Calculated properties

r²SCAN+rVV10 predicts that CsLiSeCl₆ in P312, #149 has a computed energy band gap of 3.29 eV.
HSE06 hybrid DFT gives RbNa₂TlI₄ in P2/m, #10 a computed energy band gap of 3.89 eV.